DFT results

AlLaO3 [P6_3/mmc, #194] by PET-OMat-S (machine-learned potential) -> energy relative to the I4/mcm structure 219.2 meV/atom